Simulation summary

According to r2SCAN + Landauer transport, the fcc-Ir(111)/melt-quenched-TaN/fcc-Ir(111) stack with a barrier of about 5 Å (the lowest in energy of 3 small samples, listed from the bottom up, close-packed rows parallel, the two leads twinned) (remark: this method missed its lab check on sharp joins of pure metals; a learned potential made the glass) has a Sharvin-corrected specific resistance of 5.84 fΩ m², an average reflection probability R of 91.7 % and a Landauer conductance per unit area of 0.1571 ×10¹⁵ S/m².